compound & functional & remark & energy at the step's foot relative to the terrace [eV] \\
\hline
Fe/Cu(111) (single adatom, B step, triangular microfacet) & RPBE & - & -0.669 \\
Au/Ir(111) (single adatom, B step, triangular microfacet) & PBEsol & - & -0.719 \\
a single Bi adatom at an A step (with a square microfacet) of Ti(0001) & r2SCAN+rVV10 & - & -0.645 \\
single Cr adatom at a close-packed step of Ag(100) & r2SCAN+rVV10 & - & -0.397 \\
Sb/Pd(111) (single adatom, B step, triangular microfacet) & PBEsol & the program warned about an electronic state & -0.977 \\
Mn/Au(111) (single adatom, B step, triangular microfacet) & RPBE & the adatom is metastable, as it's lower once it enters or rearranges the surface & -0.529 \\
single Sb adatom at a close-packed step of Al(100) & r2SCAN+rVV10 & - & 0.004 \\
Ta/Hf(0001) (single adatom, B step, triangular microfacet) & PBEsol & the adatom is metastable, as it's lower once it enters or rearranges the surface & -1.571 \\